When Sb migration by the vacancy mechanism in Ir (Fm-3m) (on Ir's site, paired with a vacancy of Ir) is calculated with PBEsol on r2SCAN geometries (remark: the same calculation in r2SCAN missed its lab check on differences between solutes), the activation energy for diffusion including vacancy formation, thermal equilibrium vacancies is 4.06 eV and the diffusion activation energy at constant vacancy concentration is 2.22 eV. We ran DFT (PBEsol) on diffusion of nitrogen in bulk molybdenum (remark: the same calculation in r2SCAN missed its lab check) and found that its activation enthalpy of diffusion, including any defect formation enthalpy is 0.79 eV. We ran r2SCAN+rVV10//rev-vdW-DF2 on SiH3SiH2 adsorbed on Si-terminated IrSi(011) (axes b < a < c) precovered with 8.9 Cl per nm² (1.57 nm² cell) (remark: the same calculation in rev-vdW-DF2 missed its lab check on clean surfaces) and found that its E_form using SiH4 gas and H2 gas as references is -1.44 eV. When Ta adatom on freestanding pristine 1H-MoS2 monolayer, biaxially stretched by 6% is calculated with HSE06+rVV10 on r2SCAN+rVV10 geometries (remark: the same calculation in r2SCAN+rVV10 missed its lab check), the E_sheet + E_free atom − E_sheet+atom at the most stable site is 7.94 eV. When an ordered monolayer of the thiol C12H10S (R-SH → RS* + H*, R = biphenyl-4-yl, H* on a surface anion) on bare anatase TiO2(101) is calculated with optB88-vdW on rev-vdW-DF2 geometries (remark: not checked against measurements; a small difference, which magnifies errors; at one density or more, protons moved, so the layer isn't quite the equation's product), the reaction energy per additional molecule as coverage goes from 3.45 to 5.17 nm⁻² (negative if favourable) is -0.4 eV. When Hf(NEtMe)4 adsorbed on hydroxylated β-Ga2O3(010), with 5.8 terminal OH and 5.8 bridging OH per nm² (adsorbed without dissociation, 0.49/nm²) is calculated with r2SCAN+rVV10 (remark: at best metastable, as a reacted form is lower in r2SCAN+rVV10), the shortest bond from adsorbate Hf to surface O is 2.19 Å, the shortest bond from adsorbate N to surface Ga is 2.11 Å, the largest Hf-N bond length change, adsorbed minus free molecule is 0.310 Å, the largest C-N bond length change, adsorbed minus free molecule is 0.032 Å and the largest C-H bond length change, adsorbed minus free molecule is -0.013 Å. When oxygen vacancy (V_O) close to the interface between amorphous La2O3 and amorphous SiO2 (5.9 Å into the amorphous SiO2 from interface 1, total charge 0, reaction: Si-Si + HF → Si-F + H-Si) is calculated with r2SCAN meta-GGA (remark: one path at one site in one model; an end point may not be fully relaxed; not checked against measurements), the energy change from the isolated neutral site and gaseous HF to the initial state is -0.28 eV, the saddle-point energy relative to the neutral site and HF at infinite separation is 0.67 eV and the EFS relative to neutral site + HF(g) is -2.13 eV. When La_i in a-SiCN:H ([H] = 21 at.%) (q = +2, EF = Eg/2 above the VBM, average of the lowest-energy sites of all cells) is calculated with r2SCAN meta-GGA (remark: not checked against measurements; the glass is a bond-switching model; the guest binds to a flaw of the glass in some cells; the glass settled further in some cells; charge or spin leaves the guest in some cells), the solution energy relative to bulk La is -2.06 eV and the formation energy with μ_La set to the energy of an isolated La atom is -5.99 eV. When O-vacancy defect near the interface between Si4O5N2 and Si(001) (at a depth of 4.7 Å in amorphous Si4O5N2 from interface 1, 2-fold coordinated by Si) is calculated with HSE06 hybrid DFT (remark: one site in one model; one charge is only metastable; the defect moves or rebonds away from this site; its rebonding leaves an atom further out short of a bond; not converged with the cell's size; this method missed its lab check), the mass-weighted structural difference between the equilibrium geometries in charge states +2 and +1 is 3.3 amu^½ Å. We ran r2SCAN meta-GGA on an In atom (with a share of the trapped electrons; neighbours O at 2.21, 2.22, 2.25 and 2.36 Å; nearest metal Zn at 2.72 Å; 1.84 Å from the defect) at an O vacancy with one H 3.8 Å away (charge -1; as H on metal; the missing O was bonded to 3 In and 1 Zn; the metals nearest to the vacant site are Zn at 1.8 Å, In at 1.8 Å, In at 2.2 Å, Zn at 2.9 Å and In at 3.2 Å) in amorphous In-Zn oxide (In:Zn = 2:1) (remark: a learned potential made the glass; it may ionize in a larger cell; metals trap two of the electrons, and in HSE06 such forms are almost never as stable as charge +1) and found that its change in s-orbital occupation in the atomic sphere relative to the same atom in the defect-free structure is 0.15. We ran r2SCAN + T-matrix on the point defect Ti_i in 3C-SiC (in the q = +4 charge state) (remark: not checked against measurements; the defect's scattering is probably a little low; a charged defect's resonance can depend on the cell's size) and found that its lowest phonon resonance frequency (sharp or broad resonance) in the scattering phase shifts is 7.7 THz. We ran r2SCAN+rVV10 on the reaction Y-O + H2 → Y-H + H-O of one molecule with one Y-O bond in glassy Y2O3 (at the barrier top, for one 2.29 Å bond chosen for a low TS, joining the attacked Y (6 O neighbours) and the leaving O (3 Y neighbours, at 104° and 151° to the bond)) (remark: a learned potential made the glass; the attacked bond doesn't fully break) and found that its imaginary frequency ωi of the unstable mode in an otherwise rigid glass is 287 1/cm, its separation between the Y under attack and the departing O is 2.42 Å, its distance of the molecule's attacking hydrogen atom from the attacked yttrium atom is 2.47 Å, its r(attacking H···transferred H) is 0.87 Å and its separation between the departing oxygen and the hydrogen being transferred is 1.44 Å.